We ran RPBE on rescaled rev-vdW-DF2 geometries on Nb substituting for one Ni atom at a depth of 0.2 Å in Al/Ni-terminated NiAl(110) (remark: the same calculation in rev-vdW-DF2 missed its lab check on pure metals) and found that its energy to replace one nickel atom with niobium, using solid niobium and ferromagnetic solid nickel as reservoirs is 1.62 eV and its seg. energy (ref. like site at depth 4.2 Å, negative favors this site) is -0.51 eV.

We ran BEEF-vdW on rescaled rev-vdW-DF2 geometries on one H atom filling a single Co vacancy 4.3 Å beneath the Co/Si-terminated (100) facet of CoSi (H sits at the side of the vacancy, whose formation is included) (remark: the same calculation in rev-vdW-DF2 missed its lab check on pure metals; the clean slab may be magnetic) and found that its substitution energy E_sub, H on Co site, μ_H = ½ μ(H2, gas), μ_Co = μ(ferromagnetic bulk Co) is 2.14 eV.